Calculated properties

- Cd3In2GeO8 (Cm), neutral Li interstitial, 28-atom cell, from the pure elements: MACE-MPA-0 (machine-learned potential) formation enthalpy -1.55 eV
- CuGa4AlTe8 (P-42m), neutral Te interstitial, 28-atom cell, from the pure elements: r²SCAN formation enthalpy 2.54 eV
- Hf2GeAs3 (P-4m2), neutral point defect V_As (5-fold site), 24-atom cell, from the pure elements: LAK (remark: doubtful: it includes the strain energy of another functional's geometry) formation enthalpy 1.88 eV
- intermetallic ScHf3Zn8 (P3m1), neutral point defect V_Zn (site 2 of 4), 36-atom cell, from the pure elements: r²SCAN formation enthalpy 2.13 eV
- tantalum niobium vanadium carbide TaNb4VC3 (P3m1), neutral point defect Ta_V, 36-atom cell, from the pure elements: MACE-MPA-0 (machine-learned potential) formation enthalpy -0.26 eV
- scandium palladium arsenide Sc5Pd2As (Fmmm), neutral point defect V_Pd, 32-atom cell, from the pure elements: r2SCAN+SOC (remark: doubtful: it includes the strain energy of another functional's geometry) formation enthalpy 2.57 eV
- intermetallic HfTa5W6 (C2/m), neutral point defect O_i, 24-atom cell, from the pure elements: mBEEF (remark: doubtful: it includes the strain energy of another functional's geometry) formation enthalpy -3.24 eV
- SnGe3Te4 (R3m), neutral point defect V_Ge, 32-atom cell, from the pure elements: SevenNet-l3i5 (machine-learned potential) formation enthalpy 0.25 eV
- triiron aluminide (Fm-3m), neutral point defect O_i, 32-atom cell, Al-rich: r2SCAN+rVV10 (remark: doubtful: it includes the strain energy of another functional's geometry) formation enthalpy -1.61 eV
- calcium indium silicide Ca5InSi2 (Fmmm), neutral point defect Si_i, 32-atom cell, from the pure elements: MS0 (remark: doubtful: it includes the strain energy of another functional's geometry) formation enthalpy 0.80 eV
- intermetallic YbCoIn5 (P4/mmm), neutral point defect In_Yb, 28-atom cell, from the pure elements: GGA-PBEsol formation enthalpy 2.88 eV
- cadmium tin zinc oxide CdSnZnO3 (P21/m), neutral point defect Cd_Sn, 24-atom cell, from the pure elements: LDA (remark: doubtful: it includes the strain energy of another functional's geometry) formation enthalpy 1.53 eV
- intermetallic WMo3Fe8 (P3m1), neutral point defect V_Fe (site 1 of 4), 36-atom cell, from the pure elements: GGA-PBEsol (remark: doubtful) formation enthalpy 2.57 eV
- BaCuCrTe3 (P21/m), neutral Te vacancy (next to 1 Cr and 3 Cu), 24-atom cell, from the pure elements: BEEF-vdW (remark: doubtful: it includes the strain energy of another functional's geometry) formation enthalpy 2.20 eV
- silver bismuth telluride Ag3BiTe4 (C2/m), neutral point defect Ag_Te (next to 5 Ag and 1 Bi), 24-atom cell, from the pure elements: GGA-PBEsol formation enthalpy 1.11 eV
- KNaSmNbO5 (P4/nmm), neutral Sm vacancy, 36-atom cell, from the pure elements: PET-OMat-S (machine-learned potential) formation enthalpy 12.44 eV